At the r2SCAN+rVV10 level, the reconstructed C54 TiSi2(001) slab with 5.1 O per nm² adsorbed (A = 1.57 nm² per surface cell) (remark: a rebuilt layer, which a real surface needn't reach) shows a mean QTAIM charge of added O bound to 1 Si and 1 Ti of -1.44 e, a mean O-Si bond length for added O bonded to 1 Si and 1 Ti of 1.617 angstrom and a mean O-Ti bond length for added O bonded to 1 Si and 1 Ti of 1.885 angstrom.
According to r2SCAN+rVV10, initially bare hexagonal La2O3(0001), after adsorbing 11.6 HCl per nm² (1.20 nm² cell) (remark: a rebuilt layer, which a real surface needn't reach) has a mean Bader charge of added H bonded to 1 O of 0.57 e and a mean H-O bond length for added H bonded to 1 O of 0.971 angstrom.